Within HSE06, PbScO2F (P21/m) is found to have a formation energy of -2.76 eV/atom.